{"compound": "In1 Sb1 Se1 Zn1", "space_group": "R3m", "method": "r2SCAN+rVV10", "net magnetic moment [μB per atom]": 0.00}
{"compound": "ZrW7", "space_group": "P4/mmm", "method": "optB86b-vdW", "net magnetic moment [μB per atom]": 0.00}
{"compound": "Fe5Pt3", "space_group": "Cmmm", "method": "DFT-r2SCAN", "net magnetic moment [μB per atom]": 2.06}
{"compound": "As1 Hf1 Mn1", "space_group": "Pnma", "method": "DFT-r2SCAN", "net magnetic moment [μB per atom]": 0.00}
{"compound": "tin sesquiselenide (Sn2Se3)", "space_group": "P-3m1", "method": "r2SCAN+rVV10", "net magnetic moment [μB per atom]": 0.00}
{"compound": "CaGaP", "space_group": "Pnma", "method": "r2SCAN+rVV10", "net magnetic moment [μB per atom]": 0.00}
{"compound": "Mn3 Ru1", "space_group": "Fm-3m", "method": "DFT-r2SCAN", "net magnetic moment [μB per atom]": 1.05}
{"compound": "Al1 Pt1 V1", "space_group": "P63/mmc", "method": "DFT-r2SCAN", "net magnetic moment [μB per atom]": 0.00}